## missing Si atom near the SiO$_{2}$/4H-SiC(11-20) interface, 3.8 Å into the 4H-SiC from interface 1, at a site bonded to 4 C
HSE06 results
remark: one site in one model; the defect moves or rebonds away from this site; this method missed its lab check
E(+1/0) − E$_{V}$, with E$_{V}$ of amorphous SiO$_{2}$: 4.41 eV
thermodynamic transition level (+1/0), energy below the conduction band minimum of amorphous SiO$_{2}$: 3.06 eV
Fermi level above the 4H-SiC VBM at which charge states 0 and -1 have equal formation energy: 2.17 eV
0/-1 transition level below the CBM of 4H-SiC: 0.96 eV
E(0/-1) − E$_{V}$, with E$_{V}$ of amorphous SiO$_{2}$: 4.56 eV
thermodynamic transition level (0/-1), energy below the conduction band minimum of amorphous SiO$_{2}$: 2.91 eV